## cubic Cl6 Mo1 Na1 Rb2 (Fm-3m)
HSE06 with independent particles results
Abbe value based on the HSE06 electronic structure: 33.5
ion-clamped IPA dielectric constant computed on HSE06 bands: 2.89
α at 193 nm based on the HSE06 electronic structure: 42.56 per μm

## hexagonal Cr1 Na1 O2 (P63/mmc)
r2SCAN+U results
highest magnetic moment on any atom: 2.44 Bohr magnetons
μ_0M_s: 0.00 T
magnetic energy difference ΔE = E_other − E_FM (lowest-energy other order): -22 meV per magnetic atom

## ZnSc2S4 thiospinel
DFT-r2SCAN results
ρ: 3.26 g/cm³
formation energy with respect to competing phases: 3 meV atom⁻¹
E_coh: 4.90 eV per atom

## ErSeI (Pmmn)
r2SCAN+rVV10 results
shear modulus of elasticity: 17 GPa
Young's modulus (Y): 40 GPa

## cubic Al1 Fe4 Zr1 (F-43m)
PBEsol, quasi-harmonic to first order results
mean linear thermal expansivity at 300 K calculated with the PBEsol functional: 7.5 ×10⁻⁶ K⁻¹
PBEsol mean coefficient of linear thermal expansion (CLTE) between 300 and 1000 K: 8.0 ×10⁻⁶ K⁻¹
average Grüneisen parameter at 300 K (PBEsol): 1.38
(∂P/∂T)_V at 300 K from PBEsol: 4.12 MPa/K

## (411)-oriented tetragonal Au5 Pd4 surface (I4/mmm)
DFT-r2SCAN results
surface energy σ: 1.3 J m-2

## SrPd3O6 (Cmmm)
Boltzmann equation in r2SCAN results
ratio of coherence conductivity κ_c to total lattice thermal conductivity κ_L at 300 K (BTE with the r2SCAN functional): 0.51 %
mean phonon Γ/ω (r2SCAN, 300 K): 0.6 %

## monoclinic In1 S4 Sb1 (P2/m)
r2SCAN+rVV10 results
computed E_P at the smallest direct gap: 0.00 eV